crystal & symmetry & case & theory & VBM depth below vacuum [eV] \\
\hline
WAlN$_2$(11$\bar{2}$0) surface & P3m1 & 5.9 Å film & AM05 & 3.72 \\